crystal & space group & functional & computed E$_g$ [eV] \\
\hline
Ba$_2$SnSb$_2$ & Immm & HSE06 & 0.00 \\
PuBr$_2$Cl$_4$ & C2/m & r²SCAN+rVV10 & 0.16 \\
Rb$_2$Ac$_2$ZrS$_6$ & C2/m & HSE06 & 3.26 \\
CaAgCl3 & C2/m & HSE06 & 4.67 \\
Sc2Hf3N4 & P-3m1 & HSE06 & 0.00 \\
RbYVCl6 & P-31c & HSE06 & 4.17 \\
Fr$_2$RbTaTe$_4$ & I$\bar{4}$2m & HSE06 & 2.13 \\
Ta$_2$V$_3$W & R$\bar{3}$m & r²SCAN & 0.00 \\